LiMgN₈Ti₄V₂ (space group C222, no. 21), double counting: following, bands: pbesol, kelvin: 600 by PBEsol+DMFT at 600 K -> magnetic-ion share of the DMFT DOS at the gap edge where that share is smaller (0 if gapless or if a wide band sets the gap) 0.00 %